{"compound": "LiPd6Bi", "space_group": "P4/mmm", "method": "DFT (r2SCAN)", "average Bader volume per Li atom [Å³]": 3.3, "average Bader volume per Pd atom [Å³]": 17.6, "average Bader volume per Bi atom [Å³]": 17.6}